Simulation summary

Within rVV10, V_Te (q = 0) (site 4 of 4) in PtSeTe (P3m1, No. 156) (36-atom supercell, referenced to the pure elements) is found to have a defect formation energy of 1.50 eV.

A (11-20) slab of In2Al2NP3 (P3m1, No. 156) (5.8 Å thick layer) was studied in r²SCAN, where its mean nearest-neighbour (NN) spacing equals 2.252 Å, its film thickness (nucleus to nucleus) equals 4.636 Å and its shortest interatomic distance equals 2.064 Å.

Within MEAM (force field), a (11-20) slab of PtCu3 (R-3m, No. 166) (5.3 Å thick layer) is found to have a surface formation energy of 1.64 J/m2.

Within r²SCAN, Zr2InN (P63/mmc) is found to have a DOS within ~0.4 eV of EF of 0.399 states/eV per atom.

Within HSE12s, a (11-20) slab of V2CGe (R3m, No. 160) (5.9 Å thick layer) is found to have a theoretical bandgap energy of 0.00 eV. In experiments on bulk V2CGe (MAX phase, P63/mmc), the band gap is 0 eV (a metal, no gap).

Within r²SCAN, Ni substituting for V in VNbO4 (C2/c) (1 in 4) is found to have a total magnetic moment per cell of 7 Bohr magnetons and a maximum spin magnetic moment on a single atom of 1.647 Bohr magnetons.

A (100) slab of La3Fe2N3P2 (I4/mmm, No. 139) (7.5 Å thick layer) was studied in PBEsol, where its DOS within ~0.2 eV of EF equals 0.408 states/eV per atom.

ordered Hf0.5Ti0.5Pd2 (Cmmm, No. 65) was studied in RPA@r2SCAN, where its alloy formation enthalpy from the I4/mmm parent compounds TiPd2 and HfPd2 equals -0.062 meV per atom.